1. Zr3Ru2Sn3 (P-62m, no. 189): PBEsol+DMFT theoretical band gap 0.00 eV